| Formula | System | Functional | Remark | Activation energy of permeation (per atom, from α-rhombohedral B) [eV] | Activation energy of diffusion [eV] |
|---|---|---|---|---|---|
| an extra B atom in amorphous TiSi | in one cell, at the highest saddle of the easiest endless path, with nearby atoms Si 1.96, Ti 2.06, Ti 2.21, Ti 2.28, Ti 2.33 Å away, without zero-point energy | PBEsol on rescaled r2SCAN geometries | not checked against measurements; the chain of hops may not join up in DFT; for H in metallic glasses such barriers are mostly above the measured ones; a learned potential made the glass | 1.56 | 2.24 |